At the r²SCAN level, ZrRuIr<sub>6</sub> (space group No. 123) shows a cell volume per atom of 15 Å3/atom.